First-principles data

| Crystal | Case | Theory | Remark | per-pair energy of adding charges to the surfaces of the bare film (negative means energetically favourable) [eV] | Ionization energy shift with respect to the bare film (referenced to the bulk band edge, average of both faces) [eV] |
|---|---|---|---|---|---|
| unsupported 12-cation-layer (011) slab cleaved from ferroelectric o-ZrO2 (Pca21) | polar axis c, 1×2 cell, with 1 × (O²⁻ added on the positive face and O²⁻ taken off on the negative face) per 76 Å² cell | r2SCAN+rVV10 | not checked against measurements; the bare film is only metastable | -3.420 | -0.16 |